DFT results

DFT-HSE06 run on Bi2ZnTiO6 [Pc] finished: calculated least direct gap = 3.84 eV
r2SCAN+U run on YNi2ScO7 [Imma] finished: volume = 10.2 Å³ per atom